| crystal | case | method | remark | barrier height measured from the adsorbed state [eV] | transition-state energy relative to the separated reactants [eV] |
|---|---|---|---|---|---|
| amorphous SiO2 with 4.1 OH per nm², carrying the product of Mo(CO)6 → Mo(CO)5* + CO | reaction Mo(CO)5* + H2 → Mo(CO)4(H2)* + CO, 1.45 nm² cell | r²SCAN+rVV10 | not checked against measurements; a higher saddle may lie on the way; an unconfirmed saddle; one patch of a glass that a learned potential made; the slab has a lower form | 1.15 | 1.08 |